orthorhombic GaInAsSb (space group I2_12_12_1, no. 24), neutral As-on-In antisite, 32-atom supercell / PBEsol / average outward displacement of the defect's nearest neighbors: -0.025 angstrom / displacement d_max of the most displaced host atom: 0.056 angstrom
Au9Ag2Sn (space group P4/mmm), neutral Ag-on-Au antisite (site 3 of 4), 24-atom cell / r2SCAN / average outward displacement of the defect's nearest neighbors: -0.001 angstrom / displacement d_max of the most displaced host atom: 0.017 angstrom
monoclinic intermetallic TaNbMoAl9 (space group Cm, no. 8), neutral Nb-on-Al antisite (next to 8 Al, 2 Mo and 2 Ta), 36-atom supercell / r2SCAN / average outward displacement of the defect's nearest neighbors: 0.026 angstrom / displacement d_max of the most displaced host atom: 0.153 angstrom
monoclinic PtNbS3Se (space group Pm, no. 6), neutral Pt vacancy defect, 24-atom supercell / r2SCAN+D3(BJ) / average outward displacement of the defect's nearest neighbors: 0.002 angstrom / displacement d_max of the most displaced host atom: 0.683 angstrom
monoclinic Al3In3As4Sb2 (space group Cm, no. 8), neutral As vacancy defect (site 2 of 4), 36-atom supercell / r2SCAN / average outward displacement of the defect's nearest neighbors: -0.166 angstrom / displacement d_max of the most displaced host atom: 0.539 angstrom
W2Mo (space group Cmmm), neutral Mo vacancy, 24-atom cell / r2SCAN / average outward displacement of the defect's nearest neighbors: -0.026 angstrom / displacement d_max of the most displaced host atom: 0.029 angstrom
trigonal chromium niobium molybdenum nitride Cr2NbMoN4 (space group P3m1, no. 156), neutral Cr vacancy defect (site 2 of 2), 32-atom supercell / r2SCAN (remark: doubtful) / average outward displacement of the defect's nearest neighbors: 0.070 angstrom / displacement d_max of the most displaced host atom: 0.131 angstrom
tetragonal yttrium scandium indium nitride Y3Sc2InN6 (space group P4mm, no. 99), neutral Sc-on-Y antisite (site 1 of 3), 48-atom supercell / r2SCAN / average outward displacement of the defect's nearest neighbors: -0.063 angstrom / displacement d_max of the most displaced host atom: 0.103 angstrom
tetragonal intermetallic ScV2Ga4 (space group I4/mmm, no. 139), neutral Ga-on-Sc antisite, 28-atom supercell / r2SCAN / average outward displacement of the defect's nearest neighbors: -0.068 angstrom / displacement d_max of the most displaced host atom: 0.068 angstrom
monoclinic intermetallic In5Ga2Sn4 (space group C2/m, no. 12), neutral Sn vacancy defect (8-fold site), 33-atom supercell / r2SCAN / average outward displacement of the defect's nearest neighbors: -0.381 angstrom / displacement d_max of the most displaced host atom: 1.426 angstrom
rhombohedral In7P5Sb2 (space group R3m, no. 160), neutral In vacancy defect (site 2 of 7), 42-atom supercell / r2SCAN / average outward displacement of the defect's nearest neighbors: -0.082 angstrom / displacement d_max of the most displaced host atom: 0.276 angstrom
Cd3ZnS3Te (space group P3m1), neutral Te-on-S antisite (next to 4 Cd), 32-atom cell / HSE06 / average outward displacement of the defect's nearest neighbors: 0.195 angstrom / displacement d_max of the most displaced host atom: 0.257 angstrom
triclinic Sc5TeSe5 (space group P-1, no. 2), neutral Se vacancy defect (site 2 of 3), 33-atom supercell / r2SCAN / average outward displacement of the defect's nearest neighbors: 0.065 angstrom / displacement d_max of the most displaced host atom: 0.183 angstrom
orthorhombic CuCaSrGe2Si (space group Fmmm, no. 69), neutral Ca-on-Sr antisite, 24-atom supercell / r2SCAN / average outward displacement of the defect's nearest neighbors: -0.026 angstrom / displacement d_max of the most displaced host atom: 0.033 angstrom
hexagonal intermetallic Mg6CuGa2 (space group P-62m, no. 189), neutral Mg vacancy defect (13-fold site), 27-atom supercell / r2SCAN / average outward displacement of the defect's nearest neighbors: -0.054 angstrom / displacement d_max of the most displaced host atom: 0.175 angstrom
tetragonal intermetallic MnPd6Al (space group P4/mmm, no. 123), neutral Mn-on-Pd antisite (next to 4 Mn and 8 Pd), 32-atom supercell / r2SCAN / average outward displacement of the defect's nearest neighbors: -0.002 angstrom / displacement d_max of the most displaced host atom: 0.091 angstrom